Relaxed structures from a DFT study of Ru(EtCp)2 adsorbed on bare rutile TiO2(110)

They can include metastable forms and reference structures, such as a clean host or a free molecule. Learned potentials proposed many of the starting structures, and made any amorphous part.

A slab (C14H30O78RuTi36), relaxed in r2SCAN+rVV10 with the first 54 atoms held:
159
Lattice="10.9719 0 0 3.3121 10.4601 0 0 0 34" pbc="T T F"
H 0.693 0.504 5
H 3.074 2.247 5
H 5.455 3.991 5
H 7.835 5.734 5
H 10.216 7.477 5
H 12.597 9.221 5
H 6.201 1.511 5.433
O 2.484 1.582 5.391
O 4.865 3.325 5.391
H 8.581 3.255 5.433
H 10.962 4.998 5.433
O 7.245 5.068 5.391
H 2.371 6.741 5.433
O 9.626 6.812 5.391
H 4.751 8.485 5.433
O 12.007 8.555 5.391
H 7.132 10.228 5.433
O 3.415 10.299 5.391
O 6.676 0.872 6.001
O 9.057 2.615 6.001
O 11.438 4.358 6.001
O 2.846 6.102 6.001
O 5.227 7.845 6.001
O 7.608 9.588 6.001
Ti 0 0 7.27
Ti 5.486 0 7.27
O 9.032 0.152 7.27
O 4.321 1.591 7.27
Ti 2.381 1.743 7.27
Ti 7.867 1.743 7.27
O 11.413 1.895 7.27
O 6.701 3.335 7.27
Ti 4.761 3.487 7.27
Ti 10.247 3.487 7.27
O 2.821 3.639 7.27
O 9.082 5.078 7.27
Ti 1.656 5.23 7.27
Ti 7.142 5.23 7.27
O 5.202 5.382 7.27
O 11.463 6.821 7.27
Ti 4.037 6.973 7.27
Ti 9.523 6.973 7.27
O 7.583 7.125 7.27
O 2.871 8.565 7.27
Ti 6.417 8.717 7.27
Ti 11.903 8.717 7.27
O 9.963 8.869 7.27
O 5.252 10.308 7.27
O 6.676 0.872 8.538
O 9.057 2.615 8.538
O 11.438 4.358 8.538
O 2.846 6.102 8.538
O 5.227 7.845 8.538
O 7.608 9.588 8.538
O 2.399 1.735 9.303
O 4.78 3.479 9.305
O 7.163 5.223 9.304
O 9.551 6.971 9.312
O 11.917 8.704 9.317
O 3.323 10.446 9.307
Ti 1.22 0.831 10.456
O 11.022 2.437 10.55
Ti 3.599 2.592 10.464
Ti 5.994 4.331 10.462
Ti 8.374 6.087 10.464
Ti 10.755 7.817 10.504
Ti 13.109 9.558 10.485
O 8.642 0.695 10.555
O 4.737 1.034 10.552
O 7.122 2.781 10.55
O 2.433 4.18 10.55
O 9.502 4.515 10.558
O 4.814 5.926 10.552
O 11.881 6.26 10.568
O 7.195 7.669 10.551
O 3.294 8.003 10.562
O 9.573 9.414 10.569
O 5.665 9.747 10.55
Ti 6.698 0.851 10.676
Ti 9.087 2.593 10.679
Ti 11.463 4.331 10.682
Ti 2.875 6.081 10.682
Ti 5.25 7.818 10.681
Ti 7.633 9.566 10.677
O 2.394 1.735 11.84
O 4.778 3.482 11.842
O 7.157 5.225 11.841
O 9.53 6.95 11.849
O 3.333 10.454 11.843
O 11.937 8.708 11.867
O 6.684 0.898 12.517
O 9.072 2.604 12.528
O 11.459 4.335 12.527
O 2.868 6.088 12.526
O 5.25 7.835 12.53
O 7.594 9.593 12.518
Ti 2.393 1.736 13.632
Ti 4.776 3.488 13.634
Ti 7.166 5.225 13.634
Ti 3.326 10.449 13.636
Ti 9.542 6.978 13.658
Ti 11.91 8.707 13.7
O 9.983 8.847 13.817
O 9.068 5.104 13.948
O 11.446 6.846 13.926
Ti 5.493 0.009 13.974
O 9.084 0.118 13.957
O 4.306 1.63 13.96
Ti 7.883 1.748 14.002
O 11.459 1.848 13.965
O 6.686 3.371 13.972
Ti 10.268 3.477 14.005
O 2.867 3.589 13.962
Ti 1.674 5.221 14.004
O 5.251 5.336 13.96
Ti 4.058 6.966 14.004
O 7.625 7.076 13.976
O 2.868 8.601 13.964
Ti 6.43 8.711 14.011
O 5.24 10.344 13.973
O 6.696 0.847 15.06
O 9.07 2.613 15.079
O 11.457 4.347 15.074
O 2.877 6.077 15.065
O 5.241 7.841 15.081
O 7.639 9.582 15.066
H 11.317 9.73 16.165
H 9.053 8.287 16.371
H 9.217 4.995 16.479
C 11.268 8.686 16.452
C 10.049 7.926 16.597
C 12.346 7.865 16.928
H 13.392 8.129 16.944
C 10.38 6.64 17.144
C 11.798 6.617 17.34
H 5.621 0.222 17.412
C 9.409 5.532 17.414
H 12.366 5.782 17.716
H 8.456 5.976 17.721
H 4.141 0.99 17.995
H 10.78 4.006 18.099
C 5.124 0.625 18.296
C 9.889 4.529 18.452
Ru 10.933 8.232 18.545
H 5.704 1.482 18.645
H 9.122 3.777 18.642
H 7.641 9.223 19.04
H 7.808 0.55 19.396
H 10.132 5.027 19.393
C 8.304 10.024 19.382
C 9.604 9.414 19.807
C 10.897 10.027 19.782
H 4.509 0.002 20.265
C 11.851 9.109 20.319
C 9.774 8.105 20.37
H 12.91 9.285 20.426
H 8.981 7.388 20.529
C 11.155 7.918 20.686
H 11.593 7.035 21.124
